First-principles data

dissociation of adsorbed CH3CH into adsorbed CH3C and H on Rh(211) by r²SCAN+rVV10//rev-vdW-DF2 (remark: not checked against measurements; the slab's lower magnetic state isn't used) -> reaction energy (each species adsorbed separately) -0.68 eV
reaction Ti(cyclo[CCHCHCHCH])* → Ti* + cyclo[CCHCHCHCH]* on Si-terminated C54-TiSi2(111) precovered with 2.2 Ti(Cp) per nm², cell cross-section 1.82 nm^2 by r²SCAN+rVV10//rev-vdW-DF2 (remark: this method puts whole depositions too far uphill; the program warned about an electronic state) -> reaction energy (each species adsorbed separately) 1.68 eV